First-principles data

Ag₄CuCl₅ (R3m)
functional: r²SCAN
r²SCAN energy gap without spin-orbit interaction: 0.51 eV

La₂FeRuAs₂O₂ (P4̄m2)
functional: r²SCAN
La 5d orbital occupancy per atom: 1.4
occupied La 5d band centre relative to E_F: -4.43 eV
La 4f orbital occupancy per atom: 0.2
occupied La 4f band centre relative to E_F: -3.57 eV
Fe 3d orbital occupancy per atom: 6.7
occupied Fe 3d band centre relative to E_F: -2.88 eV

Na₂UNpN₄ (P2/m)
functional: HSE
calculated lowest direct bandgap: 1.30 eV

Y₃NbCo₈ (R3m)
functional: r²SCAN
average Bader charge of Y: 1.46 e
average Bader charge of Nb: 0.83 e
average Bader charge of Co: -0.65 e

CoZnSb (Pnma)
functional: r²SCAN
formation energy per atom: 0.0 eV per atom

Rb₂Ag₂MgBr₆ (C2/m)
functional: r2SCAN+rVV10
b-axis hole effective mass: 0.67 mₑ
m* of holes at 3° from the a-axis: 1.6 mₑ
hole mass 3° off the ab-plane normal: 16 mₑ

SrFeRhSi₂ (I4̄m2)
functional: r²SCAN
d(log moment)/d(log volume): 0.46
hydrostatic bulk modulus: 71.8 GPa

ordered SnTe₀.₂Se₀.₈ (I4)
functional: r2SCAN shifted to the HSE06 gap + spin-orbit coupling
refractive index n (λ → ∞): 6.02
high-frequency relative permittivity: 36.3
refractive index at 589 nm: 4.89
long-wavelength refractive-index anisotropy: 0.777
birefringence value (Δn) at λ = 589 nm: 0.908
direct absorption edge (α = 1 μm⁻¹): 0.40 eV

K₃Bi₂PuS₆ (C2/m)
functional: r2SCAN+rVV10
formation energy per atom: -1.3 eV per atom

C28H30N4O4 (P-1)
functional: r2SCAN+rVV10
shortest H–O bond length: 0.99 Å
shortest C–H bond length: 1.08 Å
shortest C–N bond length: 1.30 Å
shortest C–O bond length: 1.36 Å
smallest carbon–carbon separation d_min: 1.37 Å

CsAcSe₂ (R3̄m)
functional: r2SCAN+rVV10
calculated bandgap energy: 2.7 eV

InTa₂Se₄ (Imm2)
functional: r2SCAN+rVV10
formation energy per atom: -0.8 eV per atom

Ca₅Cu₂N₄ (P4/ncc)
functional: r²SCAN
Cu 3d orbital occupancy per atom: 9.5
band center ε_3d − E_VBM of occupied Cu states: -2.66 eV
N 2p orbital occupancy per atom: 4.8
band center ε_2p − E_VBM of occupied N states: -1.88 eV

ZrPtIn2 (Cmcm)
functional: r²SCAN
interband ε_2 at 0.5 eV: 36
interband ε_2 at 0.75 eV: 37
interband ε_2 at 1 eV: 45
interband ε_2 at 1.25 eV: 40
interband ε_2 at 1.5 eV: 28
interband ε_2 at 2 eV: 24

La₅Y₃Se₈ (R3̄m)
functional: r2SCAN+rVV10
La 5d partial density of states at the Fermi level per eV per La atom: 0.83
La 4f partial density of states at the Fermi level per eV per La atom: 0.22
Y 4d partial density of states at the Fermi level per eV per Y atom: 0.71
Se 4p partial density of states at the Fermi level per eV per Se atom: 0.070

Mn2VAl (P4/mmm)
functional: r²SCAN
volume: 14 Å³ per atom

BiMnSbO₆ (P3̄1c)
functional: r2SCAN+U
Sb 5s orbital occupancy per atom: 0.7
band center ε_5s − E_VBM of occupied Sb states: -8.30 eV
Sb 5p orbital occupancy per atom: 1.0
band center ε_5p − E_VBM of occupied Sb states: -5.17 eV
O 2p orbital occupancy per atom: 5.0
band center ε_2p − E_VBM of occupied O states: -3.19 eV

GdPdPtIn (P6₃mc)
functional: r²SCAN
width of the hyperbolic frequency range: 0.00 eV
average interband contribution to Im(ε) in the 800–2500 nm range: 35

Cs₂Ba₃Cu₂Sb₂S₁₀ (C2/m)
functional: r2SCAN+rVV10
Cs 5p orbital occupancy per atom: 6.0
band center ε_5p − E_VBM of occupied Cs states: -8.60 eV
Ba 5p orbital occupancy per atom: 6.0
band center ε_5p − E_VBM of occupied Ba states: -12.86 eV
Cu 3d orbital occupancy per atom: 9.7
band center ε_3d − E_VBM of occupied Cu states: -1.88 eV

HoHS (P6̄m2)
functional: r2SCAN shifted to the HSE06 gap
remark: 4f levels left out
calculated absorption onset energy minus bandgap: 0.63 eV
direct absorption edge (α = 10 μm⁻¹): 4.02 eV
α at 589 nm (direct transitions only): 0.00 per μm
maximum theoretical PV efficiency for a 0.5-micrometer-thick absorber (direct absorption only): 3.1 %

VNi₆Al (P4/mmm)
functional: r²SCAN
unscreened Drude ħω_p: 2.01 eV
lowest volume plasmon energy E_p: 12.91 eV
plasmonic quality factor −ε_1/ε_2 at 633 nm: 0.35
solar-weighted absorptance of an optically thick sample: 32 %
luminous transmittance of a 10 nm thick film: 12 %
width of the hyperbolic frequency range: 0.00 eV

Tl3Ca2NpSe6 (C2/m)
functional: r2SCAN+rVV10
hole mass 6° off the ab-plane normal: 0.37 mₑ
m* of holes at 6° from the a-axis: 0.89 mₑ
b-axis hole effective mass: 1.2 mₑ

NaGdCu₂F₈ (I422)
functional: r²SCAN
electron effective mass m_n* (density of states): 3.7 mₑ
conduction band effective density of states N_c at room temperature: 1.8e+20 cm^-3
gap to the next-higher conduction band in the same spin channel: 0.17 eV
spin splitting between the conduction band edges: 2.73 eV
hole effective mass: 24 mₑ
hole DOS mass m_dh: 9.4 mₑ

Y3Al4Sn2 (C2/m)
functional: r²SCAN
absorption cross section per unit volume of a small sphere in water from 400 to 700 nm: 14 μm²/μm³
absorption cross section per unit volume of a small sphere in water from 700 to 1350 nm: 4.1 μm²/μm³

C17H15NO4S (P-1)
functional: r2SCAN+rVV10 shifted to the HSE06 gap
refractive index n (λ → ∞): 1.79
high-frequency relative permittivity: 3.20
refractive index at 589 nm: 1.84
long-wavelength refractive-index anisotropy: 0.224
birefringence value (Δn) at λ = 589 nm: 0.258
Abbe value: 21

Ni₃Pt (Pmmm)
functional: r²SCAN
Ni 3d orbital occupancy per atom: 8.8
occupied Ni 3d band centre relative to E_F: -2.24 eV
Pt 5d orbital occupancy per atom: 9.0
occupied Pt 5d band centre relative to E_F: -3.98 eV

SrN₂ (I4/mmm)
functional: r²SCAN
interband ε_2 at 0.5 eV: 0.00
interband ε_2 at 0.75 eV: 2.4
interband ε_2 at 1 eV: 8.4
interband ε_2 at 1.25 eV: 13
interband ε_2 at 1.5 eV: 28
interband ε_2 at 2 eV: 9.1

Mg₆IrGa₂ (P6̄2m)
functional: r²SCAN
λ at the reflectance dip: 440 nm
reflectance at the local minimum of the reflection spectrum: 62 %

Ca₂PdSi₃ (Fmmm)
functional: r²SCAN
Ca 3d partial density of states at the Fermi level per eV per Ca atom: 0.25
Pd 4d partial density of states at the Fermi level per eV per Pd atom: 0.19
Si 3p partial density of states at the Fermi level per eV per Si atom: 0.37

C3H6AgClN4 (Pnma)
functional: r2SCAN + spin-orbit coupling
spin splitting of the valence band: 0.00 meV
valence-band spin-splitting constant: 0.00 eV Å
conduction-electron spin splitting: 0.00 meV
spin-splitting parameter α of the conduction band: 0.00 eV Å

Rb₂NiCrSe₄ (Fddd)
functional: r2SCAN+rVV10
mean atoms-in-molecules (AIM) basin volume for Rb: 28.2 Å^3
mean atoms-in-molecules (AIM) basin volume for Ni: 13.8 Å^3
mean atoms-in-molecules (AIM) basin volume for Cr: 11.4 Å^3
mean atoms-in-molecules (AIM) basin volume for Se: 36.6 Å^3

Cs₂PbBi (Pbcm)
functional: r2SCAN+rVV10
shortest Pb–Bi bond length: 3.10 Å
shortest Cs–Bi bond length: 3.85 Å